compound, space group, case, theory, remark, E_surf [J m⁻²]
Pd3Bi, Pmma, "(100) surface, 21.1 Å film", MACE-MPA-0 (machine-learned potential), -, 0.90
LaPtBi, P63mc, "(11-20) surface, 9.4 Å film", HSE06 hybrid DFT, doubtful: it includes the strain energy of another functional's geometry, 0.88
Ni4MgAs2, P4_2/mnm, "(001) face, 5.5-Å-thick slab", DFT (PBEsol), -, 1.64
Zr3Ti2N5, Immm, "(010) surface, 4.4 Å film", DFT-LDA, doubtful: it includes the strain energy of another functional's geometry, 1.80
NiAgRb2F6, Fm-3m, "(110) face, 8.9-Å-thick slab", r2SCAN meta-GGA, -, 0.53
Nb5Ta2, R-3m, "(0001) face, 6.6-Å-thick slab", r2SCAN meta-GGA, -, 2.90
Ti4HfC5, I4/mmm, "(110) face, 6.6-Å-thick slab", r2SCAN+rVV10, -, 2.04
Ir2NbYSb2, Pmn2_1, "(110) face, 8.0-Å-thick slab", r2SCAN meta-GGA, -, 1.84